Simulation summary

* amorphous InGaZnO4, O atom (bonded to 3 Ga; 3.28 Å from the defect) at interstitial H (charge -1; as a hydroxyl; nearest metals In at 2.6 Å, Zn at 2.6 Å, Ga at 2.7 Å, Ga at 2.8 Å and In at 3.0 Å): HSE06 on r²SCAN geometries (remark: such values missed their lab check; a learned potential made the glass; metals trap two of the electrons, and in HSE06 such forms are almost never as stable as charge +1; includes a lasting rearrangement of the glass) electric quadrupole coupling constant C_Q of the O-17 nucleus 4.42 MHz
* SiO$_{2}$(101) (α-cristobalite, 4.9 single silanols/nm²), band of the O-H stretch of OH bonded to Hf (the higher in wavenumber of 2 such; one mode per cell) at the reacting site after the step Hf-O-H* + SiH3(NiPr2) → Hf-O-SiH3* + HNiPr2 (earlier: HfCl4 binds at O-H and loses Cl as HCl, then H2O replaces the grafted group's Cl with OH, releasing HCl (three times)), 1.6 nm² per periodic cell: rev-vdW-DF2 (remark: such values missed their lab check in r2SCAN+rVV10; the product may have lower forms) harmonic vibrational wavenumber ν̃ 3728 cm^-1